r²SCAN+rVV10 run on SiH₄ on clean NiSi(010) (Pnma setting, b the shortest axis), non-dissociative adsorption, θ = 0.89 nm⁻² (remark: the thin slab distorts; the surface is metastable, as it has a lower form; at best metastable, as a reacted form is lower in r2SCAN+rVV10) finished: adsorbate net charge from Bader analysis = -0.04 e, adsorption-induced work function change = -0.14 eV
PBEsol + Boltzmann transport with a constant mean free path run on SrPtAs (strontium platinum arsenide) (P6₃/mmc, no. 194), geometry optimized at the r²SCAN level (remark: the same calculation in r2SCAN missed its lab check; so anisotropic that a polycrystal's value can lie far from the mean) finished: ordinary Hall effect (OHE) coefficient in a weak a-axis magnetic field at 295 K (negative for electrons) = 4.69 ×10⁻¹⁰ m³/C, 295 K low-field ordinary Hall coefficient (B along c, electrons negative, holes positive) = 4.86 ×10⁻¹⁰ m³/C, orientationally averaged weak-field ordinary Hall coefficient at 295 K = 4.75 ×10⁻¹⁰ m³/C
r²SCAN run on fcc Cu(100) with one adsorbed F atom per cell, 102 Å² surface cell finished: d_Cu-F (mean, added atom–substrate bonds) = 1.95 Å
r²SCAN run on HfO2 (P21/c), cleavage on the (-111) plane, baddeleyite structure, axes a < b < c, β = 100°, cut between atomic planes 0.67 Å apart, with O outermost on both sides finished: surface broken bond density Db = 18.3 per nm², longitudinal elastic constant normal to the plane = 378 GPa
r²SCAN+rVV10 run on MgO in the rock-salt structure, coherently strained (001) film, biaxial ε∥ = -2%, I4/mmm symmetry, referred to pseudocubic axes with b ≥ a (remark: not checked against measurements) finished: lattice parameter a = 4.103 Å, unit cell parameter b = 4.103 Å, lattice constant c = 4.238 Å, volume per f.u. = 17.84 Å^3
ωB97M-V//ωB97X-D3(BJ) run on the gas-phase protolysis BBr3 + HI → BBr2I + HBr finished: transmission coefficient κ (Eckart tunneling, highest TS, 100 °C) = 1.7, transmission coefficient κ (Eckart tunneling, highest TS, 200 °C) = 1.4, transmission coefficient κ (Eckart tunneling, highest TS, 300 °C) = 1.2, transmission coefficient κ (Eckart tunneling, highest TS, 400 °C) = 1.2
HSE06-D3(BJ)//r²SCAN+rVV10 run on low-cristobalite SiO₂(101) with 4.9 single silanol groups per square nanometre, reaction O-SiH2(NHtBu)* + H2O → O-SiH2(OH)* + tBuNH2 (co-reactant's ligand exchange; following O-H* + SiH2(NHtBu)2 → O-SiH2(NHtBu)* + tBuNH2; the grafted Si is bonded to one O of the surface), periodic surface cell, 1.63 nm² (remark: r2SCAN+rVV10 missed its lab check on barriers; the saddle covers only part of the step) finished: activation barrier relative to the adsorbed state = 0.64 eV, relative energy of the transition state (zero = separated reactants) = -0.12 eV, reverse barrier from the adsorbed products = 1.05 eV, energetic span of the reaction path, desorption included (largest rise from any state to a later one) = 0.90 eV
r²SCAN run on substitutional hydrogen on an oxygen site, H_O, in amorphous indium gallium zinc oxide (In:Ga:Zn = 10:1:1), charge state +1, H bonded to two In atoms (1.87 and 2.00 Å), closest O 2.88 Å away from H (remark: a learned potential made the glass; this method's wavenumbers just missed their lab check) finished: highest hydrogen mode frequency, harmonic = 1395 cm-1, q_Bader(H) = -0.43 e
PBEsol on rescaled r²SCAN geometries run on TaN (P-6m2), F trapped at a vacancy of Ta, F next to 2 Ta and 4 N, including the vacancy's formation, F taken from F2 gas, removed Ta referred to the pure element (remark: not checked against measurements) finished: solution energy E_sol excluding zero-point energy = 1.45 eV, solution energy E_sol with r²SCAN ZPE = 1.51 eV
scalar-relativistic ωB97M-V run on an isolated pair of neutral He and Fe atoms, lowest electronic state found, head-on collision, by centre-of-mass energy (remark: not checked against measurements) finished: classical turning point at 1 eV = 1.731 Å, classical turning point at 3 eV = 1.298 Å, classical turning point at 10 eV = 0.996 Å, classical turning point at 30 eV = 0.767 Å, classical turning point at 100 eV = 0.533 Å, classical turning point at 300 eV = 0.3633 Å
HSE06 at r²SCAN's lattice run on beta-Si₃N₄, (O(N) + C(Si)) complex, q = +1, point group Cs finished: average C–N bond length over 3 bonds to the defect C = 1.390 Å, average O–Si bond length over 2 bonds to the defect O = 1.643 Å
r²SCAN with semicore states run on amorphous InGaZnO4 of low density (5.24 g/cm³), Ga atom (bonded to 4 O at 1.81 to 1.90 Å) (the lower in coupling of 2 such), defect-free, quenched sample 4 (remark: such values missed their lab check; a learned potential made the glass) finished: ⁷¹Ga quadrupole coupling constant (C_Q) = 19.3 MHz
r²SCAN-D4//ωB97X-D3(BJ) run on electron-impact cracking of CBr₃I gas to CBr₂I⁺ + Br + 2e⁻ finished: thermochemical onset at 0 K = 9.71 eV
rev-vdW-DF2 run on AlN(10-10) with 1 ML NH₂ atop surface Al and 1 ML H atop surface N (one per site), band of the less bonded N-H stretch of hydrogen-bonded NH2 bonded to Al (one mode per cell) at the reacting site after the step N-H* + SiMe3(NMe2) → N-SiMe3* + HNMe2, supercell cross-section 0.9 nm² (remark: not checked against measurements; the product may have lower forms) finished: infrared intensity per cell for polarization perpendicular to the surface = 6.5 km/mol
ωB97M-V without VV10//ωB97X-D3(BJ) run on gaseous GeCl3, name: trichlorogermyl radical finished: total dipole moment = 1.25 D
HSE06 on r²SCAN geometries run on Ge-doped InGaZnO₄ (R3m, 25% of Zn sites substituted, 3.1×10²¹ cm⁻³), crystalline, separate Ga and Zn layers, periodic dopants (q = 0), undoped r2SCAN cell, w/o SOC (remark: this method missed its lab check) finished: calculated Eg(charged) − Eg(neutral) for the undoped host with as many extra electrons in jellium = -0.433 eV, absorption-edge blueshift for the pristine host with as many added electrons and a uniform compensating background = 2.531 eV, optical effective mass of the undoped host with the same number of electrons added in a jellium background = 0.707 m₀, unscreened ħω_p (undoped host, same electron count, jellium background) = 3.46 eV
r²SCAN+rVV10 run on parallel-plate capacitor of wurtzite-type GaN(0001) with both Mo(110) plates grounded, 8 cation planes thick, bcc Mo strained to fit the film, abrupt single-domain model, at the interface that the polarization points away from (remark: not checked against measurements) finished: N(film)–Mo(electrode) contacts per unit interface area = 20.5 per nm², shortest contact distance between film N and electrode Mo atoms = 2.13 Å, mean separation of film N and electrode Mo atoms in contact across the interface = 2.37 Å, Ga(film)–Mo(electrode) contacts per unit interface area = 20.5 per nm², shortest contact distance between film Ga and electrode Mo atoms = 2.76 Å, mean separation of film Ga and electrode Mo atoms in contact across the interface = 3.03 Å
ωB97M-V//r²SCAN+rVV10 run on beta-ZrF₄ (100), reaction Zr(acac)2* + F* + Sn(acac)2(g) → Zr(acac)3* + SnF(acac)(g) at a top Zr atom (originally bonded to 6 F), 1.54 nm^2 surface supercell (remark: not checked against measurements; a state may be metastable; crowded by its periodic images) finished: ΔE of ligand uptake = -0.02 eV
PBEsol run on cluster of 5 Cu atoms on Ru(0001) precovered with 0.25 ML of O at hcp sites in a (2×2) pattern, non-reacted adsorption configuration (remark: the same calculation in r2SCAN+rVV10 missed its lab check; rests on an intact structure that is metastable against reacting with the surface) finished: energy of the heaped or upright form less the flat-lying form = 0.61 eV
r²SCAN+rVV10 run on one lithium atom on an unsupported 1H-WSe₂ monolayer with two neighbouring selenium vacancies on the upper side, at the site where it settles coming from above finished: Li Bader charge = 0.91 e, Hirshfeld magnetic moment of Li = 0.02 Bohr magnetons, spin moment of the whole cell (N↑ − N↓) = 1 Bohr magnetons, minimum Li–W distance = 2.91 Å
harmonic transition-state theory on optB88-vdW//rev-vdW-DF2 run on the reaction C2H2* → 2 CH* on Rh(111) precovered with 6.0 CO per nm², 1.01 nm² cell (remark: the same calculation in rev-vdW-DF2 missed its lab check on clean surfaces' barriers) finished: log10(k1/s⁻¹), forward step, T = 200 °C = 5.4, log10(k1/s⁻¹), forward step, T = 300 °C = 6.7, log10(k1/s⁻¹), forward step, T = 400 °C = 7.6, log10(k_rev/s⁻¹) at 300 °C, per site at unit coverages = 3.5
binary-encounter-Bethe (BEB) theory on Hartree-Fock orbitals with an ωB97M-V threshold run on gaseous Co(acac)3, name: tris(acetylacetonato)cobalt (remark: not checked against measurements; Hartree-Fock's electronic state may differ from DFT's) finished: total electron impact ionisation cross-section at 8 eV = 0.0312 Å², total electron impact ionisation cross-section at 10 eV = 1.25 Å², total electron impact ionisation cross-section at 12 eV = 2.48 Å², total electron impact ionisation cross-section at 15 eV = 5.26 Å², total electron impact ionisation cross-section at 20 eV = 13.5 Å², total electron impact ionisation cross-section at 30 eV = 27.2 Å²
HSE06 run on Si3≡Si• dangling bond near the Si₂N₂O/Si(001) interface, in the silicon, 1.0 Å away from interface 2 (remark: one site in one model; one charge is only metastable; this method failed its lab check) finished: +1/0 trap level above the silicon valence band edge = -0.02 eV
LAK on r²SCAN geometries run on amorphous In-Ga oxide (In:Ga = 1:5), Ga atom (neighbours O at 1.82, 1.89 and 1.91 Å; nearest metal Ga at 2.89 Å; 1.87 Å from the defect) with the most spin in its sphere at an O vacancy (charge +1; the missing O was bonded to 4 Ga; nearest metals Ga at 1.9 Å, Ga at 2.1 Å, Ga at 2.4 Å, Ga at 2.4 Å and Ga at 3.2 Å) (remark: a learned potential made the glass; this form is never the stable one in HSE06) finished: l = 0 component of the spin population in the atom's PAW augmentation sphere = 0.131 electrons, p contribution to the atom's net spin in its projector augmented-wave (PAW) sphere = 0.111 electrons, net spin of d character in the atom's projector augmented-wave sphere = 0.007 electrons